crystal, space group, method, formation enthalpy [eV per atom]
triclinic Cd2Hg2SSe2Te, P1, LDA, -0.4